MACE-MPA-0 (machine-learned potential) predicts that trigonal Pt$_2$NiCuAl$_6$ (P3m1) (remark: without LO-TO splitting) has a maximum zone-center phonon frequency (no LO-TO splitting) of 350 cm^-1.
PBEsol predicts that tetragonal CaY$_8$ (I4/mmm) (remark: without LO-TO splitting) has a maximum zone-center phonon frequency (no LO-TO splitting) of 159 cm^-1.
PBEsol predicts that orthorhombic CsNa$_2$H$_3$ (Immm) (remark: without LO-TO splitting) has a maximum zone-center phonon frequency (no LO-TO splitting) of 878 cm^-1.
PET-MAD-S 1.6 (machine-learned potential) predicts that trigonal SrPtPoO$_6$ (P312) (remark: without LO-TO splitting) has a maximum zone-center phonon frequency (no LO-TO splitting) of 634 cm^-1.
PET-OMAD-S (machine-learned potential) gives CaPtGe (P21/c) (remark: without LO-TO splitting) a maximum zone-center phonon frequency (no LO-TO splitting) of 259 cm^-1.
rVV10 predicts that monoclinic CoPtSe$_4$ (P2/m) (remark: without LO-TO splitting) has a maximum zone-center phonon frequency (no LO-TO splitting) of 255 cm^-1.
PET-OMat-S (machine-learned potential) gives orthorhombic Pt$_3$Sn$_2$ (Pnma) (remark: without LO-TO splitting) a maximum zone-center phonon frequency (no LO-TO splitting) of 213 cm^-1.
PET-OMat-S+D3(BJ) (machine-learned potential) gives monoclinic W$_2$S$_2$SeTe (Cm) (remark: without LO-TO splitting) a maximum zone-center phonon frequency (no LO-TO splitting) of 413 cm^-1.